DFT results

We ran HSE06 on FeCoF6 in P2_1/c and found that its heat of formation is -2.5 eV atom⁻¹.

When K2SiN2 in Ibam is calculated with r2SCAN+rVV10, the crystallographic density Dx is 2.77 g/cc, the energy above the convex hull of competing phases is -4 meV/atom and the E_coh per atom is 4.01 eV atom⁻¹.

We ran GGA-PBE on MnEu4S5 in I4/m and found that its maximum local moment m_max is 6.67 μB, its μ_0M_s is 1.14 T, its magnitude of the spin polarisation of the Fermi-level density of states is 100 % and its min(E_non-FM) − EFM is -66 meV per magnetic atom.

We ran r2SCAN+rVV10 on ilmenite-type MnMgO3 and found that its calculated minimum direct energy gap is 2.80 eV.

When GaCuU in P6_3mc is calculated with r²SCAN, the net magnetic moment μ is 0.0 μ_B/atom.

When Ni2VScSb2 in R3m is calculated with r²SCAN, the atomic volume is 18 A^3/atom.

We ran r²SCAN on W7Al2 in P-3m1 and found that its bulk elastic modulus is 256 GPa.

When Al2MnNiO6 in R3 (compare: mixture) is calculated with GGA-PBEsol, the volume V from the PBE functional revised for solids (PBEsol) is 8.82 A^3/atom, the formation energy calculated with the PBEsol functional is -2.198 eV atom⁻¹ and the largest atomic magnetic moment calculated with the PBEsol functional is 2.24 μB.

We ran r²SCAN on Na5Cu4O9 in C2/m and found that its atomic volume is 12 A^3/atom.

When Re2TiBa3O9 in Amm2 is calculated with r2SCAN+U, the maximum local moment m_max is 1.15 μB, the μ_0M_s is 0.00 T and the min(E_non-FM) − EFM is -391 meV per magnetic atom.

When MnFeC in P2/m is calculated with r²SCAN, the heat of formation is 0.0 eV atom⁻¹.

We ran r²SCAN on Pd6LuCaGe in P2_1/m and found that its crystallographic density Dx is 9.69 g/cc, its energy above the convex hull of competing phases is 8 meV/atom, its E_coh per atom is 4.67 eV atom⁻¹ and its D(EF) is 0.26 per eV per atom.

We ran r²SCAN on ReCo2O6 in P4_2/mnm and found that its current spin polarization along the optimal direction is 0.0 %, its largest altermagnetic splitting between spin-up and spin-down bands is 0.00 eV and its average altermagnetic spin splitting is 0.000 eV.

We ran HSE06 on RaI2 in Pnma and found that its calculated energy gap is 4.4 eV.

When WCu2O5 in P-1 is calculated with r²SCAN, the maximum local moment m_max is 0.67 μB, the μ_0M_s is 0.00 T and the min(E_non-FM) − EFM is -31 meV per magnetic atom.

We ran r²SCAN on HgBrF in Pnma and found that its heat of formation is -1.1 eV atom⁻¹.